Calculated properties

Crystal  System  Functional  Remark  in-plane infrared intensity Ix + Iy per cell [km/mol]
α-cristobalite SiO2(101) with 4.9 single silanols per nm²  band of the O-H stretch of weakly hydrogen-bonded OH bonded to Si (the higher in wavenumber of 2 such; one mode per cell) at the reacting site before the step Ga-O-H* + HfCl4 → Ga-O-HfCl3* + HCl (earlier: GaMe3 binds at O-H and loses Me as CH4, then H2O replaces the grafted group's Me with OH, releasing CH4 (twice)), 1.6 nm² cell  PBEsol  not checked against measurements; another conformer than in r2SCAN+rVV10; rough, from few k-points  380